Calculated properties

PET-OMAD-S (machine-learned potential) predicts that a (110) slab of Ag3 Cu1 La4 (P4/mmm) (thickness t = 10.5 Å) has a surface energy of 0.70 J m-2.
r²SCAN gives substitutional Ba on the Y site (Ba_Y) in zircon-type yttrium orthovanadate (1 in every 6 substituted) a length of lattice vector a of 7.238 Å, a cell parameter along the c axis of 6.383 Å, an average of the 8 shortest interatomic distances from the doping site of 2.565 Å and a ΔV_atom/V_atom of 4.463 %.
TM gives a neutral Te monovacancy (V_Te) (next to 2 Ti and 1 Zr) in ordered Zr₀.₅Ti₀.₅Te₂ (P2/m) (24 atoms per supercell, pure elements as reference) (remark: doubtful: it includes the strain energy of another functional's geometry) a ΔE_f of 2.19 eV.
SOGGA gives a (112̄0) slab of Cd3 Hg1 S5 Zn1 (R3m) (thickness t = 4.1 Å) a conduction band minimum below the vacuum level of 3.85 eV.